According to ωB97M-V//ωB97X-D3(BJ), the gas-phase dissociation Ge(OH)(dmamp)⁺ → Ge(OH) + dmamp⁺ (rearranged) (dmamp: 1-dimethylamino-2-methyl-2-propoxo) (remark: not checked against measurements) has a dissociation energy at 0 K of 1.56 eV. According to ωB97M-V//ωB97X-D3(BJ), the gas-phase dissociation NbCl2⁻ → NbCl + Cl⁻ (remark: not checked against measurements; a ground state's spin is unsure) has a dissociation energy at 0 K of 2.89 eV. At the ωB97M-V//ωB97X-D3(BJ) level, the gas-phase dissociation AcOtBu⁺ → tBu⁺ + OAc (parent molecule: tert-butyl acetate) (remark: not checked against measurements) shows a dissociation energy at 0 K of 0.89 eV. At the ωB97M-V//ωB97X-D3(BJ) level, the gas-phase dissociation InMe(SH)⁺ → InMe⁺ + SH (remark: not checked against measurements) shows a dissociation energy at 0 K of 2.72 eV.